First-principles data

We ran HSE06 on a (112̄0) thin film of AlBaCu₂ (around 13 Å in thickness, indices relative to the ordered structure's axes, outermost Ba exchanged for Sr) and found that its calculated E_gap is 0.00 eV.

When a neutral Mo-on-Ru antisite (next to 3 Mo, 8 Ru and 1 W) in WMo3Ru12 in P-6m2 (48-atom cell) is calculated with PBEsol, the density of states within about 0.4 eV of the Fermi energy is 0.967 states/eV per atom.

When the (112̄0) surface of ClCoHO in P6₃mc (film thickness 6.6 Å) is calculated with HSE06, the surface formation energy is 0.27 J/m².

We ran HSE06 on the (11-20) surface of MgHg2ZnS4 in R3m (8.0 Å film) and found that its mean distance to the closest neighbouring atom is 2.385 Å, its separation of the film's two opposite outermost atomic planes is 6.736 Å and its minimum distance between any two atoms is 2.280 Å.